Simulation summary

[rev-vdW-DF2] TaWSe₃Te [P3m1, trigonal], antimony at the tantalum position (next to 3 Se and 3 Te), sublattice concentration 1/8 (remark: doubtful: the cells may differ in a second way, such as a distortion that only some of them made, so their differences needn't come from the stated change): density of electronic states g(E) within roughly 0.4 eV on either side of the Fermi level = 0.351 states/eV per atom
[DD-r²SCANH] MgAl2O4 [Cmcm]: computed maximum gap around the Fermi energy = 9.276 eV, computed energy gap between occupied and unoccupied states = 9.276 eV
[PBEsol] NaBa₃P [P6₃/mmc, hexagonal]: volume per atom = 51.2 Å3/atom
[PET-OMat-S (machine-learned potential)] In4Ga3P2As5 [R3m], neutral P interstitial, 42-atom cell, from the pure elements: energy of formation = 1.70 eV
[r²SCAN+rVV10] Ag₂TeS [Cmc2₁, orthorhombic], (100) facet, d_slab = 4.4 Å: computed energy band gap = 1.42 eV
[PBEsol] Sr₂TiPbO₆ [P2₁/c, monoclinic], fluorine at the oxygen position (site 2 of 3), sublattice concentration 1/24: ΔE_sub = -1.11 eV
[HSE06] NiAgCu₂ [I4/mmm, tetragonal] (remark: doubtful: it includes the strain energy of another functional's geometry): enthalpy of formation = 0.17 eV atom⁻¹
[SevenNet-0 (machine-learned potential)] MnCo4Al3 [R-3m]: volume per atom = 11.5 Å3/atom